[MACE-MPA-0 (machine-learned potential)] La2LuNbO7 (Ama2): bulk modulus = 113 GPa
[SevenNet-l3i5+D3(BJ) (machine-learned potential)] Hf3PtS8 (P2/m): bulk modulus = 47 GPa
[SevenNet-0 (machine-learned potential)] ordered Sn0.125Si0.875C (Pm): bulk modulus = 200 GPa
[PBEsol] ordered AlP0.25As0.75 (Pmm2): bulk modulus = 76 GPa
[MACE-MPA-0+D3(BJ) (machine-learned potential)] Ce2TiO6 (P-3m1): bulk modulus = 199 GPa
[PET-OMAD-S (machine-learned potential)] ordered GaP0.8As0.2 (R3m): bulk modulus = 75 GPa
[PET-OMat-S (machine-learned potential)] KLaSi4 (Pmmm): bulk modulus = 30 GPa
[PET-OMat-S (machine-learned potential)] Sn3Ge2Pb (P3m1): bulk modulus = 36 GPa
[LDA] InScN2 (P4/mmm): bulk modulus = 208 GPa
[LAK] GaAs: bulk modulus = 67 GPa; vs experiment: bulk modulus = 75.3 GPa (zincblende)
[PET-OMAD-S (machine-learned potential)] ordered CsSn2Cl2.5Br2.5 (Cm): bulk modulus = 13 GPa
[SevenNet-l3i5 (machine-learned potential)] K2SbNbO6 (Pm): bulk modulus = 131 GPa
[PET-OMAD-S+D3(BJ) (machine-learned potential)] YSc2N3 (C2/m), ordered C2/m structure with 50% unlike-atom pairs: bulk modulus = 194 GPa
[MACE-MPA-0 (machine-learned potential)] ordered NaTa0.5Nb0.5O3 (P4/mmm): bulk modulus = 183 GPa
[PET-OMAD-S+D3(BJ) (machine-learned potential)] Zn6S5Se (P-4m2): bulk modulus = 79 GPa
[LDA] SnSi3C4 (P-43m): bulk modulus = 205 GPa
[PBEsol] BaSrAsCl (P4/mmm): bulk modulus = 37 GPa
[MACE-MPA-0 (machine-learned potential)] Ba2SbPO6 (Fm-3m): bulk modulus = 129 GPa
[r²SCAN] cubic BaPbO3: bulk modulus = 120 GPa
[MACE-MPA-0 (machine-learned potential)] Hf2Sn3O10 (Cmmm): bulk modulus = 183 GPa
[GFN1-xTB (tight binding)] B3 TiN: bulk modulus = 216 GPa; vs experiment: TiN (rock salt (B1), Fm-3m): bulk modulus = 288 GPa
[PET-OMat-S (machine-learned potential)] half-Heusler TiNiSi: bulk modulus = 139 GPa
[PBEsol] ScTaO4 (Cmmm): bulk modulus = 203 GPa
[MACE-MPA-0 (machine-learned potential)] ThCu2 (P6/mmm): bulk modulus = 101 GPa